Calculated properties

| compound | symmetry | case | measured | functional | remark | result |
|---|---|---|---|---|---|---|
| monoclinic WO<sub>3</sub> | P2<sub>1</sub>/c | tungsten self-interstitial (W<sub>i</sub>) | - | HSE06 | - | (3+/6+) charge transition level above the VBM 2.75 eV; (3+/6+) charge transition level below the CBM 0.15 eV |
| B<sub>2</sub>AsP | P-4m2 | phosphorus on the arsenic site (PAs), at the allowed chemical potentials that minimize its formation energy | - | r2SCAN with HSE06 band edges | - | formation energy (charge 0, Fermi level at VBM) -0.08 eV |
| ScNi2Si2 | I4/mmm | Ni and Si on each other's sites, charge: 0 | - | r2SCAN | - | antisite pair formation energy (nearby sites) 1.92 eV |
| HfZrO4 | Pc | W on Hf's site next to a vacancy of Hf, an ordered alloy | - | r2SCAN | W_Hf–v_Hf(-5) may not be converged; W_Hf–v_Hf can rearrange into a lower defect; a level of W_Hf–v_Hf may be missing | metastable (6−/5−) charge transition level above the VBM 4.46 eV |
| NaPr(SeO4)2 | P-1 | Mg on Pr's site | - | r2SCAN with HSE06 band edges | 4f levels left out | (−/+) charge transition level above the VBM 0.89 eV; (−/+) charge transition level below the CBM 4.89 eV |
| NdPS | Pnma | substitutional arsenic on the sulfur site (AsS), 4c site (0.48, 0.25, 0.69), most favorable growth conditions for this defect | - | r2SCAN with HSE06 band edges | - | formation energy (charge +1, Fermi level at VBM) 1.11 eV; formation energy (charge 0, Fermi level at VBM) 1.27 eV; formation energy (charge -1, Fermi level at VBM) 1.81 eV |
| o-HfO<sub>2</sub> | Pca2<sub>1</sub> | oxygen monovacancy adjacent to substitutional strontium on the hafnium site (VO–SrHf) | - | HSE06 | the host may rearrange around Sr_Hf–v_O(+2) | pairing energy (Sr<sub>Hf</sub><sup>0</sup> + V<sub>O</sub><sup>2+</sup> ⇌ (Sr<sub>Hf</sub>–V<sub>O</sub>)<sup>2+</sup>, > 0 is attractive) 0.93 eV |
| chernovite (YAsO<sub>4</sub>) | - | hydrogen in an interstitial position (H<sub>i</sub>) | - | r2SCAN with HSE06 band edges | - | (−/+) charge transition level above the VBM 4.11 eV; (−/+) charge transition level below the CBM 2.01 eV |
| Sr2InTaO6 | C2/m | Pm on Sr's site | - | r2SCAN with HSE06 band edges | - | non-4f unpaired-electron count for net charge +1 0.00; non-4f unpaired-electron count for net charge 0 1; non-4f unpaired-electron count for net charge -1 0.00 |
| 24R-SiC | R3m | (11-20) surface plane, top layer SiC, then SiC | SiC (phase not stated): mean surface energy = 2.8 J/m² (ceramic) | r2SCAN | - | surface energy per unit area 3.11 J m-2 |
| Ce<sub>2</sub>CrN<sub>3</sub> | Immm | (101) surface plane, top layer Ce, then N | - | r2SCAN | - | E<sub>vac</sub> − E<sub>F</sub> 2.09 eV |
| TaVO4 | P2/c | (111) surface, ending in O over O and O, from the bulk band edges | - | HSE06 | - | CBM depth below vacuum 3.66 eV |
| AgInSeS | I2<sub>1</sub>2<sub>1</sub>2<sub>1</sub> | (011) surface plane, top layer Ag, then Se, from the bulk band edges | - | r2SCAN+rVV10 | - | CBM depth below vacuum 5.03 eV |
| Y<sub>3</sub>CuO<sub>6</sub> | P-1 | yttrium monovacancy (VY), lattice site 2i, frac. coords [0.39, 0.47, 0.73] | - | HSE06 | further charges may be stable | (+/2+) charge transition level above the VBM 0.35 eV; (+/2+) charge transition level below the CBM 1.91 eV; (0/+) charge transition level above the VBM 0.46 eV; (0/+) charge transition level below the CBM 1.80 eV; (−/0) charge transition level above the VBM 1.20 eV; (−/0) charge transition level below the CBM 1.06 eV |
| Bi6ZnO7(PO4)2 | C2 | Er on Bi's site, site 4c at 0.03 0.54 0.74 | - | r2SCAN with HSE06 band edges | - | E<sub>ZPL</sub> (electron capture, initial charge +1) 3.33 eV; reorganization energy for electron capture by the q = +1 defect 1.34 eV; mean energy of the phonons coupled to electron capture by a center of charge +1 46 meV; lower limit on the Huang–Rhys factor for electron capture by a center of charge +1 29.2; classical energy barrier to non-radiative electron capture by the defect in charge state +1 0.74 eV; emission peak energy for radiative electron capture in charge state +1 1.99 eV |
| Cu<sub>2</sub>O<sub>3</sub> | Fdd2 | copper self-interstitial (Cu<sub>i</sub>) | - | r2SCAN with HSE06 band edges | further charges may be stable | number of unpaired spins in charge state +3 0.00; number of unpaired spins in charge state +2 1 |